DFT results

[HSE06] alpha-Si3N4 in P31c, Ga on Si's site, on the 6c site with 4 N neighbours at a mean 1.73 Å (remark: this charge state isn't settled): distance between Ga and its nearest neighbor N in the 0 charge state = 1.84 Å, Ga displacement from the ideal lattice site, charge state 0 = 0.07 Å, distance between Ga and its nearest neighbor N in the -1 charge state = 1.86 Å, Ga displacement from the ideal lattice site, charge state -1 = 0.03 Å, distance between Ga and its nearest neighbor N in the -3 charge state = 1.86 Å, Ga displacement from the ideal lattice site, charge state -3 = 0.05 Å
[r2SCAN] Al7BN8 in Cm, Ga on B's site, an ordered alloy (remark: this charge state isn't settled): distance between Ga and its nearest neighbor N in the -2 charge state = 1.93 Å, Ga displacement from the ideal lattice site, charge state -2 = 0.06 Å